Simulation summary

Formula & Case & Functional & Remark & Result \\
\hline
reaction of [NbOF3(OH)(H2O)]⁻ with HF in water to give [NbOF4(H2O)]⁻ and H2O & - & r2SCAN-D4/SMD//B3LYP-D4 with 12 explicit outer waters & not checked against measurements, and ωB97M-V/SMD's mean absolute error on binding constants is 1.8 log units & log10 equilibrium constant (25 °C) 5.3 \\
dissociative electron attachment to gas-phase GeF2(NH2) yielding F⁻ and GeF(NH2) & - & ωB97M-V//ωB97X-D3(BJ) & not checked against measurements & 0 K thermochemical threshold energy -0.28 eV \\
porous organosilicate glass (SiCOH) with two methyl groups to three Si (modelled as Si27C18O45H54) & reaction Si-CH3 + H2O → Si-OH + CH4 of one molecule with one Si-CH3 bond, at the bond with the lowest transition state found & r2SCAN+rVV10 & barely checked against measurements; the glass is a bond-switching model; probably about 0.2 eV too low, to judge by coupled cluster on molecules & energy barrier relative to the most stable pre-reaction complex at the bond 1.94 eV \\
Ga dangling bond with two As and one O back-bond near the Al2O3/Ga-terminated GaAs(001) interface & 0.8 Å into the GaAs from interface 1, the upper cation-terminated (001) face of GaAs against Al2O3, total charge 0, reaction: Ga• + HF → Ga-F + H & r2SCAN+rVV10 & one path at one site in one model; the released atom ends up bonded, not free; not checked against measurements & TS energy referenced to the separated reactants, neutral dangling bond and gas-phase HF -0.30 eV; energy of the separated products relative to the separated reactants -0.06 eV \\